Compound  Symmetry  Functional  Remark  Result
Pd3SbO8  R-3m, no. 166  r2SCAN meta-GGA  -  net magnetization 0.07 Bohr magnetons per atom
Pd3PtZn4  Pmmm, no. 47  r2SCAN meta-GGA  elastically unstable  stiffness coefficient c44 -20.2 GPa; stiffness coefficient c55 79.7 GPa; stiffness coefficient c66 79.8 GPa
LaPt2Ge2  P21/m, no. 11  r2SCAN meta-GGA  -  La 5d projected DOS at the Fermi level (states/eV per La atom) 0.66; La 4f projected DOS at the Fermi level (states/eV per La atom) 0.094; Pt 5d projected DOS at the Fermi level (states/eV per Pt atom) 0.33; Ge 4s projected DOS at the Fermi level (states/eV per Ge atom) 0.065; Ge 4p projected DOS at the Fermi level (states/eV per Ge atom) 0.36
FeAuBr5  C2/c, no. 15  r2SCAN+U+rVV10  -  mean Bader effective charge Q_B of Fe 1.40 e; mean Bader effective charge Q_B of Au 0.47 e; mean Bader effective charge Q_B of Br -0.37 e
MnFe2Zn  P4/mmm  r2SCAN meta-GGA  -  volume dependence of the magnetic moment, ∂ln m/∂ln V 0.56; bulk modulus 125 GPa
RhZn5  Cmmm  r2SCAN meta-GGA  -  ε_2^inter(3 eV) 18; ε_2^inter(5 eV) 8.6
Mg4Ag2Au3  C2/m, no. 12  r2SCAN meta-GGA  -  ε_2^inter(0.5 eV) 80; ε_2^inter(0.75 eV) 40; ε_2^inter(1 eV) 32; ε_2^inter(1.25 eV) 19; ε_2^inter(1.5 eV) 11; ε_2^inter(2 eV) 10
GdYH2I4  P-6m2, no. 187  r2SCAN+rVV10  -  magnitude of m_s(Gd) with SOC 6.86 μ_B
LaY2Pd2  P4/mbm, no. 127  r2SCAN meta-GGA  -  main component V_zz of the EFG tensor at La 5.21 ×10²¹ V/m²; quadrupole asymmetry parameter for lanthanum 0.00; La quadrupolar coupling magnitude 26.0 MHz; position of the highest-frequency peak in the lanthanum NQR spectrum 5.56 MHz; main component V_zz of the EFG tensor at Y 7.72 ×10²¹ V/m²; quadrupole asymmetry parameter for yttrium 0.27
Sc3SbS  C2/c, no. 15  r2SCAN meta-GGA  -  volume per atom 21.9 Å³ per atom
MnRh2Te2Se2  C2/m, no. 12  r2SCAN meta-GGA  metallic, and in good metals electrons carry most of the heat  bulk/shear modulus ratio 2.09; speed of longitudinal sound waves 3.89 km/s; transverse sound velocity 2.10 km/s; mean acoustic wave velocity 2.35 km/s; Debye temperature T_D 251 K; amorphous limit of the lattice thermal conductivity 0.58 W/(m K)
Cs2AgGdCl6  Fm-3m  r2SCAN + spin-orbit coupling  -  Gd orbital magnetic moment (spin quantization axis along a) 0.014 μ_B